GFN1-xTB (tight binding) predicts that Ti5CN4 in I4/m (biaxially strained by +0.8% in the (001) plane) has an E(ε) − E(0) of 1.683 meV per atom and an average in-plane stress (tensile positive) of 3.057 GPa.
SevenNet-l3i5 (machine-learned potential) gives K2TaNbO6 in R3m (biaxially strained by -1.5% in the (11-20) plane) an E(ε) − E(0) of 4.469 meV per atom and an average in-plane stress (tensile positive) of -3.870 GPa.
r2SCAN meta-GGA predicts that Mg2CdIn2SiO8 in Cm (biaxially strained by -1.6% in the (001) plane) has an E(ε) − E(0) of 4.690 meV per atom and an average in-plane stress (tensile positive) of -3.781 GPa.
PET-OMAD-S (machine-learned potential) gives Pb5Sn5S6Te4 in Cm (+1.2% biaxial strain in the (100) plane) an E(ε) − E(0) of 2.454 meV per atom and an average in-plane stress (tensile positive) of 1.132 GPa.